{"formula": "LuFeSi", "sg": "P6̄2m", "xc": "PBEsol", "bulk elastic modulus [GPa]": 104}
{"formula": "Zr₄Li", "sg": "C2/m", "xc": "PBEsol", "ΔEf [eV per atom]": 0.1}